DFT results

At the r2SCAN+U level, CeU2O6 (P-3m1) shows a magnetic polarization J of 0.38 T and a P(E$_{F}$) of 100 %.
At the r2SCAN+rVV10 level, NiTi$_{4}$Te$_{8}$ (C2/m, #12) shows a V/N of 24.5 Å3/atom.
At the DFT-r2SCAN level, CaZr$_{4}$Zn$_{5}$ (P4/mmm, #123) shows a volume-normalized absorption cross section of a small nanosphere in water (400–700 nm) of 15 μm²/μm³ and a volume-normalized absorption cross section of a small nanosphere in water (700–1350 nm) of 4.9 μm²/μm³.
According to r2SCAN+U+rVV10, K$_{3}$CoBr$_{5}$ (I4/mcm, #140) has a V/N of 31.0 Å3/atom.